Calculated properties

formula	case	functional	remark	result
perovskite-phase BaZrO3 with 1 zinc and 2 niobium co-substituted for zirconium in every 8 formula units	most stable configuration found, fully relaxed, P4/m symmetry, pseudocubic a ≤ b ≤ c	r2SCAN+rVV10	not checked against measurements; its symmetry isn't settled	cell length a 4.138 Å; cell length b 4.167 Å; c lattice parameter 4.167 Å; formula-unit volume 71.84 Å^3; mean metal–anion–metal bridging angle between octahedra 179.6 °
(Ca, Si) co-doped layered hexagonal GaN with 16.7% Ca and 16.7% Si on the cation sites, layers held flat	0% biaxial strain relative to the wurtzite phase's (0001) plane, one Ga32Ca8Si8N48 SQS cell	r2SCAN+rVV10	not checked against measurements	a-axis lattice parameter 3.233 Å; c-axis lattice constant 5.138 Å
rock salt ZnO with Sc on 12.5% of the cation sites and compensating vacancies on 6.25% of the cation sites	stress-free, one quasi-random Zn39Sc6O48 cell	DFT-PBEsol	-	a-axis lattice parameter 4.285 Å
(101)-oriented TiO2/GeO2 superlattice in the rutile structure	3 cation planes alternating with 1, zero external stress, symmetry P21/c, a, b, c directions of undistorted rutile	DFT-PBEsol	not checked against measurements	cell length a 4.550 Å; cell length b 4.544 Å; c lattice parameter 2.940 Å; formula-unit volume 30.39 Å^3; maximum deviation of the cell angles from 90° 0.1 °
Mg-substituted ZnS in the rocksalt structure (Mg cation-site fraction 41.7%)	zero external stress, random alloy modelled by one Zn28Mg20S48 SQS	r2SCAN+rVV10	not checked against measurements	a-axis lattice parameter 5.108 Å
Li+P co-substituted rocksalt GaN (cation-site fractions: 12.5% Li, 12.5% P)	zero external stress, random alloy modelled by one Ga36Li6P6N48 SQS	DFT (LDA)	not checked against measurements	a-axis lattice parameter 4.159 Å
a (100) superlattice of anatase TiO2 and SiO2	2 and 1 cation planes in turn, stress-free, space group P1, the ideal anatase cell's axes	DFT-PBEsol	not checked against measurements	cell length a 3.505 Å; cell length b 3.766 Å; c lattice parameter 10.070 Å; formula-unit volume 33.22 Å^3; maximum deviation of the cell angles from 90° 0.5 °
Mg+Hf co-substituted Al0.75Sc0.25N in the zinc blende structure (cation site fractions: Mg 2.08%, Hf 2.08%)	zero external stress, random alloy modelled by one Al34Sc12HfMgN48 SQS	DFT (r2SCAN)	not checked against measurements	a-axis lattice parameter 4.515 Å
Dy-substituted GaN in the rocksalt structure (Dy cation-site fraction 4.17%)	zero external stress, random alloy modelled by one Ga46Dy2N48 SQS	DFT-PBEsol	not checked against measurements	a-axis lattice parameter 4.257 Å
(Ca, Zr) co-doped layered hexagonal AlN with 16.7% Ca and 16.7% Zr on the cation sites, layers held flat	+1% biaxial strain relative to the wurtzite phase's (0001) plane, one Al32Ca8Zr8N48 SQS cell	DFT (LDA)	not checked against measurements	a-axis lattice parameter 3.318 Å; c-axis lattice constant 4.533 Å
Ruddlesden-Popper Sr5Ti4O13 with 1 Zr for Ti in 2 formula units	stress-free, space group P1, the ideal Ruddlesden-Popper cell's axes a ≤ b	DFT-PBEsol	not checked against measurements	cell length a 3.904 Å; cell length b 3.904 Å; c lattice parameter 36.120 Å; formula-unit volume 275.25 Å^3; mean metal–anion–metal bridging angle between octahedra 172.3 °
layered hexagonal (held flat) AlN with Ga on 12.5% of the cation sites and Y on 12.5% of the cation sites	stress-free, one quasi-random Al36Ga6Y6N48 cell	DFT-PBEsol	not checked against measurements	a-axis lattice parameter 3.397 Å; c-axis lattice constant 4.322 Å
rutile TiO2 supercell (16 formula units) with 1 Dy and 1 Ta substituting for Ti atoms	lowest-energy arrangement identified, zero stress, space group Cm (No. 8), axes of the ideal rutile cell with a ≤ b	DFT (LDA)	not checked against measurements; the rutile cell can't hold a distortion that may lower it	cell length a 4.584 Å; cell length b 4.584 Å; c lattice parameter 2.965 Å; formula-unit volume 31.15 Å^3; maximum deviation of the cell angles from 90° 0.4 °
ZnO (wurtzite), Mn content 4.17% of cation sites	zero external stress, random alloy modelled by one Zn46Mn2O48 SQS	DFT-PBEsol	not checked against measurements	a-axis lattice parameter 3.233 Å; c-axis lattice constant 5.222 Å
rock-salt MgO with 1 Zn for Mg in 16 formula units	stress-free, space group Im-3m, pseudocubic axes a ≤ b ≤ c	r2SCAN+rVV10	not checked against measurements	cell length a 4.192 Å; cell length b 4.192 Å; c lattice parameter 4.192 Å; formula-unit volume 18.41 Å^3
cell of 16 ZnO formula units in the NaCl structure with 4 Be substituting for Zn	space group P1, single quasi-random configuration, relaxed stress-free cell, referred to pseudocubic axes a ≤ b ≤ c	DFT-PBEsol	not checked against measurements; the rock-salt cell is probably only metastable; the rock-salt cell is far from its ideal form; functionals give different forms of the rock-salt cell	cell length a 4.076 Å; cell length b 4.225 Å; c lattice parameter 4.744 Å; formula-unit volume 20.42 Å^3; maximum deviation of the cell angles from 90° 1.3 °